First-principles data

Q³ α-cristobalite SiO₂(101) surface (4.9 SiOH nm⁻²), band of the Si-O stretch of OH bonded to Si (mixed with the motion of the slab's own bonds; one mode per cell) at the reacting site after the step O-HfCl3* + NH3 → O-HfCl2(NH2)* + HCl (earlier: HfCl4 binds at O-H and loses Cl as HCl), A_cell = 1.6 nm² by r2SCAN+rVV10 (remark: such values missed their lab check in r2SCAN+rVV10; the product may have lower forms) => vibrational frequency in the harmonic approximation 971 cm⁻¹, harmonic vibrational frequency upon H-to-D isotopic substitution 968 cm⁻¹
otherwise H-covered Si(110), band of the Si-H stretch of SiH bonded to three Si (one mode per cell) at the reacting site before the step SiH2Cl2(g) → SiHCl2* + H* (at two bonded surface atoms (bare Ge and bare Ge)), 1.3 nm² cell by r2SCAN+rVV10 => vibrational frequency in the harmonic approximation 2143 cm⁻¹, Morse-corrected vibrational frequency 2063 cm⁻¹, harmonic vibrational frequency upon H-to-D isotopic substitution 1541 cm⁻¹
β-Si3N4(0001) with 6.0 NH2 and 6.0 NH per nm², gain peak (mostly the bend of NH bonded to two Si; the 3rd highest in wavenumber of 3 such) in the infrared difference spectrum (after less before, reacting groups only, field normal to the surface, 20 cm-1 line width) of the step N-H* + SiH2I2 → N-SiH2I* + HI, 1.5 nm² cell by r2SCAN+rVV10 (remark: such values missed their lab check in r2SCAN+rVV10; the product may have lower forms) => vibrational frequency in the harmonic approximation 1177 cm⁻¹
hydroxylated m-HfO₂(1̄11) with 2.3 terminal and 2.3 bridging OH groups per nm², band of the O-H stretch of hydrogen-bonded OH bonded to two Hf (3 modes per cell), A_cell = 1.3 nm² by rev-vdW-DF2 (remark: such values missed their lab check in r2SCAN+rVV10) => ω_harm (intensity-weighted mean) 2946 cm⁻¹